Calculated properties

Q: What does r2SCAN + harmonic transition-state theory give for a threefold-coordinated Si atom with one dangling bond and three O neighbours, near the interface between SiO2 and Si0.5Ge0.5(001) strained to the Si lattice (3.6 Å into the amorphous SiO2 from interface 2, total charge 0, reaction: Si• + H2S → Si-SH + H) (remark: one path at one site in one model; an end point may not be fully relaxed; only H's modes are counted, with one too many at the saddle; no tunnelling; not checked against measurements)?
A: The deuterium kinetic isotope effect (k_H/k_D) on the forward rate constant at 125 °C is 2.8, the deuterium kinetic isotope effect (k_H/k_D) on the forward rate constant at 400 °C is 1.6, the k_r,H/k_r,D at 125 °C is 0.9 and the k_r,H/k_r,D at 400 °C is 1.0.

Task: estimate the r2SCAN + harmonic transition-state theory result for an O vacancy near the interface of amorphous La2O3 on amorphous HfO2 (2.3 Å into the amorphous HfO2 from interface 1, total charge +1, reaction: H in the O vacancy → the vacancy + H on a nearby anion) (remark: one path at one site in one model; only H's modes are counted, with one too many at the saddle; no tunnelling; not checked against measurements).
Answer: deuterium kinetic isotope effect (k_H/k_D) on the forward rate constant at 125 °C 0.5, deuterium kinetic isotope effect (k_H/k_D) on the forward rate constant at 400 °C 0.7, k_r,H/k_r,D at 125 °C 1.1 and k_r,H/k_r,D at 400 °C 1.0

Task: estimate the r2SCAN + harmonic transition-state theory result for an interfacial O vacancy in the SiO2/Si(001) model 3 (5.7 Å into the amorphous SiO2 from interface 1, total charge +1, reaction: Si-H-Si → Si-Si + H on a nearby anion) (remark: one path at one site in one model; only H's modes are counted; no tunnelling; not checked against measurements).
Answer: deuterium kinetic isotope effect (k_H/k_D) on the forward rate constant at 125 °C 1.6, deuterium kinetic isotope effect (k_H/k_D) on the forward rate constant at 400 °C 1.5, k_r,H/k_r,D at 125 °C 3.4 and k_r,H/k_r,D at 400 °C 2.1

Q: What does r2SCAN + harmonic transition-state theory give for a near-interface Ge DB (three O back bonds) in nitrided GeO2 on Ge(001) (5.1 Å into the amorphous GeO2 from interface 1, total charge 0, reaction: Ge• + H2O → Ge-OH + H) (remark: one path at one site in one model; the released atom ends up bonded, not free; only H's modes are counted; no tunnelling; not checked against measurements)?
A: The deuterium kinetic isotope effect (k_H/k_D) on the forward rate constant at 125 °C is 5.9, the deuterium kinetic isotope effect (k_H/k_D) on the forward rate constant at 400 °C is 2.9, the k_r,H/k_r,D at 125 °C is 2.1 and the k_r,H/k_r,D at 400 °C is 1.7.

Q: What does r2SCAN + harmonic transition-state theory give for a regular N atom near the interface of Si3N4 on Si(001) (0.1 Å into the Si from interface 1, total charge +1, reaction: H in a bond of the channel → H on the interface's N) (remark: one path at one site in one model; only H's modes are counted; no tunnelling; not checked against measurements)?
A: The deuterium kinetic isotope effect (k_H/k_D) on the forward rate constant at 125 °C is 2.2 and the deuterium kinetic isotope effect (k_H/k_D) on the forward rate constant at 400 °C is 1.7.

Task: estimate the r2SCAN + harmonic transition-state theory result for V_O near the nitrided SiO2/polar-face 4H-SiC interface (2.3 Å into the amorphous SiO2 from interface 1, the Si face, (0001), of 4H-SiC against nitrided SiO2, total charge 0, reaction: among the atoms of Si-Si + HF, a step that breaks Si-Si and F-H and forms Si-H, Si-H and Si-F) (remark: one path at one site in one model; a more direct path may be much lower; only H's modes are counted, with one too many at the saddle; no tunnelling; not checked against measurements).
Answer: deuterium kinetic isotope effect (k_H/k_D) on the forward rate constant at 125 °C 1.9, deuterium kinetic isotope effect (k_H/k_D) on the forward rate constant at 400 °C 1.5, k_r,H/k_r,D at 125 °C 1.4 and k_r,H/k_r,D at 400 °C 1.2

Q: What does r2SCAN + harmonic transition-state theory give for a germanium dangling bond with two Si back-bonds and one Ge back-bond near the SiO2/Si0.25Ge0.75(001) interface, Si0.25Ge0.75 relaxed (0.9 Å into the Si0.25Ge0.75 from interface 1, total charge 0, reaction: Ge-H + H2O → Ge-OH + H2) (remark: one path at one site in one model; an end point may not be fully relaxed; the reactants have a lower arrangement; only H's modes are counted, with one too many at the saddle; no tunnelling; not checked against measurements)?
A: The deuterium kinetic isotope effect (k_H/k_D) on the forward rate constant at 125 °C is 1.7 and the deuterium kinetic isotope effect (k_H/k_D) on the forward rate constant at 400 °C is 1.3.

Q: What does r2SCAN + harmonic transition-state theory give for an As3≡Ga• dangling bond near the Al2O3/In0.5Ga0.5As(110) interface (1.2 Å into the In0.5Ga0.5As from interface 1, the upper (110) face of In0.5Ga0.5As against Al2O3, total charge -1, reaction: Ga-H + H in a bond of the channel → bare Ga + H2) (remark: one path at one site in one model; the bonds that change differ from those named; only H's modes are counted; no tunnelling; not checked against measurements)?
A: The deuterium kinetic isotope effect (k_H/k_D) on the forward rate constant at 125 °C is 2.1, the deuterium kinetic isotope effect (k_H/k_D) on the forward rate constant at 400 °C is 1.7, the k_r,H/k_r,D at 125 °C is 4.2 and the k_r,H/k_r,D at 400 °C is 2.7.

Task: estimate the r2SCAN + harmonic transition-state theory result for oxygen vacancy near the HfSiO4/Si(001) interface (7.1 Å into the amorphous HfSiO4 from interface 1, the upper (001) face of Si against HfSiO4, total charge +1, reaction: H in the O vacancy → the vacancy + H on a nearby anion) (remark: one path at one site in one model; only H's modes are counted; no tunnelling; not checked against measurements).
Answer: deuterium kinetic isotope effect (k_H/k_D) on the forward rate constant at 125 °C 2.6 and deuterium kinetic isotope effect (k_H/k_D) on the forward rate constant at 400 °C 1.9

Q: What does r2SCAN + harmonic transition-state theory give for a regular O atom near the interface of amorphous SiO2 on rutile SnO2(101) (0.8 Å into the amorphous SiO2 from interface 1, total charge +1, reaction: O-H → H on another O, sought towards the channel's middle) (remark: one path at one site in one model; a route with other bond changes is lower; only H's modes are counted; no tunnelling; not checked against measurements)?
A: The deuterium kinetic isotope effect (k_H/k_D) on the forward rate constant at 125 °C is 3.5, the deuterium kinetic isotope effect (k_H/k_D) on the forward rate constant at 400 °C is 2.3, the k_r,H/k_r,D at 125 °C is 3.5 and the k_r,H/k_r,D at 400 °C is 2.3.